SiOCH, modeled as methylated amorphous SiO₂ with 2.8 Si-CH₃ and 1.4 OH per nm², triethylaluminium adsorbed, 1.45 nm² cell
functional: transition-state theory on rev-vdW-DF2//r2SCAN+rVV10
remark: not checked against measurements; one patch of a glass that a learned potential made; the slab may have a lower form
Arrhenius activation energy of molecular desorption at 250 °C: 0.86 eV
log10 of the rate constant for non-dissociative desorption in s⁻¹ at 150 °C: 9.0
log10 of the rate constant for non-dissociative desorption in s⁻¹ at 250 °C: 11.0
log10 of the rate constant for non-dissociative desorption in s⁻¹ at 350 °C: 12.3